crystal, space group, case, theory, phonon thermal conductivity along the a axis [W/mK], lattice thermal conductivity along the b axis [W/mK], κph ∥ c [W/mK]
magnesium fluorosulfate, No. 147, temperature: 300 K, r2SCAN+rVV10, 3.1, 3.1, 0.95
alpha-gallium phosphate, No. 152, temperature: 600 K, r2SCAN meta-GGA, 2.1, 2.1, 3.7